Simulation summary

Fe_6 cluster adsorbed on Ru(0001), lowest in energy among the flat-lying isomers | r2SCAN+rVV10 (remark: its magnetic state differs between methods) | shortest Fe-Fe distance within the cluster 2.55 Å | shortest distance to a surface Ru atom 2.43 Å | net Bader charge on the cluster 1.61 e | net Hirshfeld spin moment on the cluster 20.1 μB | adhesion energy against the free cluster frozen in this shape (positive if bound) 17.61 eV